Calculated properties

Formula  Space group  System  Method  Result
ZrTi2MoN4  R3m  at a pressure of 4.5 GPa  CHGNet 0.3.0 (machine-learned potential)  volume 10.2 Å³ per atom
Pt4SiGe3  Pm  +3% biaxial strain in the (100) plane, other dimensions held  r²SCAN  mean distance to the nearest neighbour 2.474 Å; shortest distance from Pt to its first shell of neighbours 2.390 Å; longest distance from Pt to its first shell of neighbours 3.210 Å